Computed values

S2TeY2 (C2/c, No. 15) was studied in HSE06, where its computed least direct gap equals 2.50 eV.

AlH4I3Sr2 (P21, No. 4) was studied in HSE06, where its computed least direct gap equals 4.65 eV.

Within HSE06, Cs3I4In (R3m, No. 160) is found to have a computed least direct gap of 3.55 eV.

lithium hexafluoroplumbate (P-31m, No. 162) was studied in HSE06, where its computed least direct gap equals 5.45 eV.

Within HSE06, AcCsMo2O8 (I-4, No. 82) is found to have a computed least direct gap of 5.00 eV.

Se4Tl3V (I-43m, No. 217) was studied in HSE06, where its computed least direct gap equals 2.30 eV.

Within PBEsol, Ba3O5SSc2 (P4/mmm, No. 123) is found to have a computed least direct gap of 2.85 eV.

Sc2O2S (P-3m1) was studied in HSE06, where its computed least direct gap equals 3.93 eV.